Task: estimate the PBEsol result for SnSiO4 (Pc) (+3% uniaxial strain along [010], other dimensions held).
Answer: average electron effective mass 0.59 m_0

Q: What does PBEsol give for HfSi3O8 (C2, no. 5)?
A: The E_f is -2.98 eV/atom.

Q: What does PBE give for an atomically thin sheet of Ti4SSe7 (same cell size and shape as Sn4SSe7)?
A: The electron affinity (EA) is 5.31 eV.

Q: What does CHGNet 0.3.0 (machine-learned potential) give for MoTiHf2O8 (P2, no. 3)?
A: The bulk modulus B is 144 GPa.